* Cu(hfac)(cod) adsorbed on Al-terminated θ-CuAl2(001) precovered with 1.6 CH3CH(CH2)CH3 per nm², 1.83 nm² cell, cod: 1,5-cyclooctadiene, hfac: hexafluoroacetylacetonate: rev-vdW-DF2 (remark: the surface itself rearranges; an adsorbed state may be short-lived; it may split as it lands; the layer has a lower arrangement that the search missed) shortest adsorbate-to-substrate Cu–Al bond distance 2.46 angstrom, shortest adsorbate-to-substrate O–Al bond distance 1.78 angstrom, shortest adsorbate-to-substrate C–Al bond distance 2.15 angstrom, longest intra-adsorbate Cu-C bond length 2.29 angstrom, max. C-C bond length (adsorbate) 1.55 angstrom, longest intra-adsorbate O-C bond length 1.41 angstrom